{"formula": "WMoSe2Te2", "sg": "#156", "case": "P = 4.5 GPa", "xc": "hybrid DFT (HSE06)", "calculated smallest direct gap [eV]": 1.693}
{"formula": "GaP (gallium phosphide)", "xc": "PBEsol+D3(BJ)", "calculated smallest direct gap [eV]": 1.868, "observed": "smallest direct gap = 2.78 eV (zincblende, 300 K, at zone centre)"}
{"formula": "CaH2O2", "case": "2D form, -3% equibiaxial in-plane strain", "xc": "DFT-PBEsol", "remark": "doubtful", "calculated smallest direct gap [eV]": 4.458}
{"formula": "SnGeO4", "sg": "#65", "case": "+1% uniaxial strain parallel to [001]", "xc": "GLLB-SC", "calculated smallest direct gap [eV]": 2.360}
{"formula": "YNbO4 (yttrium niobium oxide)", "sg": "#65", "case": "P = 1.5 GPa", "xc": "HSE06@PBE", "calculated smallest direct gap [eV]": 4.496, "observed": "YNbO4 (C2/c) at ambient pressure: optical gap = 4.3 eV (luminescence excitation spectrum)"}
{"formula": "Cs2Pb2Cl3I3", "sg": "#25", "xc": "DFT-PBEsol", "calculated smallest direct gap [eV]": 1.819}
{"formula": "B5AlSb6", "sg": "#8", "xc": "HSE06@PBE", "calculated smallest direct gap [eV]": 1.018}
{"formula": "PbGeSiO6", "sg": "#3", "xc": "hybrid DFT (HSE06)", "calculated smallest direct gap [eV]": 3.083}
{"formula": "TaVO5", "sg": "I4mm", "xc": "rSCAN", "calculated smallest direct gap [eV]": 0.394}
{"formula": "CsCl-type RbBr", "sg": "Pm-3m", "case": "+0.75% uniaxial strain along [110]", "xc": "GW (G₀W₀@PBE)", "calculated smallest direct gap [eV]": 6.634, "observed": "unstrained RbBr (Fm-3m): band gap = 7.7 eV (single crystal)"}
{"formula": "ScInSi2O7", "sg": "C2", "xc": "HSE03", "calculated smallest direct gap [eV]": 4.961}
{"formula": "LaKO2 (lanthanum potassium oxide)", "sg": "#166", "case": "P = 10 GPa", "xc": "revPBE+D3(BJ)", "calculated smallest direct gap [eV]": 1.979}
{"formula": "MgFBr", "sg": "P63/mmc", "case": "+2.4% uniaxial strain along [1-100]", "xc": "WC", "calculated smallest direct gap [eV]": 3.898}
{"formula": "2H-SiC", "sg": "P63mc", "case": "+2.4% biaxial strain in the (10-10) plane, other dimensions held", "xc": "AM05", "calculated smallest direct gap [eV]": 3.733, "observed": "unstrained SiC (cubic, F-43m): smallest direct gap = 6.0 eV (300 K)"}
{"formula": "KI (potassium iodide)", "sg": "#225", "xc": "HSE06@PBE", "calculated smallest direct gap [eV]": 4.912, "observed": "band gap = 6.32 eV (from Wannier series limit, n=1 and 2 lines, optical exciton series)"}
{"formula": "cubic K3Bi", "case": "-1% uniaxial strain parallel to [110]", "xc": "PBE0", "calculated smallest direct gap [eV]": 1.389}
{"formula": "B5AlN6", "sg": "#146", "xc": "DFT-PBEsol", "calculated smallest direct gap [eV]": 5.526}
{"formula": "ScIn2GaO6 (scandium indium gallium oxide)", "sg": "#146", "xc": "DFT-PBE", "calculated smallest direct gap [eV]": 2.831}
{"formula": "GeSi7", "sg": "#8", "case": "P = 0.5 GPa", "xc": "DFT (LDA)", "calculated smallest direct gap [eV]": 0.845}
{"formula": "AgLaNb2O7", "sg": "I-4m2", "case": "at 7.5 GPa", "xc": "B3LYP", "calculated smallest direct gap [eV]": 2.161}
{"formula": "LaH2F", "sg": "#191", "case": "-1% uniaxial strain parallel to [11-20]", "xc": "HSE06@PBE", "calculated smallest direct gap [eV]": 3.255}
{"formula": "Li2TaNbO6", "sg": "R3", "case": "+1.6% biaxial strain in the (0001) plane, other dimensions held", "xc": "DFT-PBEsol", "calculated smallest direct gap [eV]": 3.532}
{"formula": "Mo3Se5S", "case": "2D form", "xc": "GFN1-xTB (tight binding)", "calculated smallest direct gap [eV]": 1.305}
{"formula": "alpha-GeTe", "sg": "R3m", "case": "at 4.5 GPa", "xc": "PBEsol0", "calculated smallest direct gap [eV]": 1.073}
{"formula": "MgLa2O4 (magnesium lanthanum oxide)", "sg": "#139", "case": "+2.4% uniaxial strain parallel to [110]", "xc": "hybrid DFT (HSE06)", "calculated smallest direct gap [eV]": 3.978}
{"formula": "InTe (indium telluride)", "case": "2D form", "xc": "hybrid DFT (HSE06)", "calculated smallest direct gap [eV]": 2.466}
{"formula": "rutile GeO2", "sg": "P42/mnm", "case": "+2% biaxial strain in the (100) plane, other dimensions held", "xc": "GW (G₀W₀@PBE)", "calculated smallest direct gap [eV]": 2.261, "observed": "unstrained GeO2 (rutile, P42/mnm): band gap = 4.68 eV"}
{"formula": "Na2La2Si3O10", "sg": "I4/mmm", "case": "-1.6% biaxial strain in the (001) plane", "xc": "B3LYP", "calculated smallest direct gap [eV]": 5.566}
{"formula": "Mo2SSe3", "sg": "P-6m2", "xc": "HSE06@PBE", "calculated smallest direct gap [eV]": 1.391}
{"formula": "MgZnSi2As4", "sg": "#82", "xc": "HSE06@PBE", "calculated smallest direct gap [eV]": 1.801}
{"formula": "TiSi2O6", "sg": "#21", "case": "-2% uniaxial strain parallel to [100]", "xc": "DFT-PBEsol", "calculated smallest direct gap [eV]": 4.235}
{"formula": "Bi4AsO4I", "sg": "C2/m", "case": "+1.5% uniaxial strain along [001]", "xc": "r2SCANh", "calculated smallest direct gap [eV]": 1.059}